Calculated properties

Nb$_{3}$Mo$_{4}$ [C2/m]
functional: r²SCAN
formation energy: -0.13 eV per atom

TiCu$_{3}$O$_{4}$ [P2/m], under 3 GPa
functional: LAK
largest local magnetic moment (spin contribution): 0.654 μ_B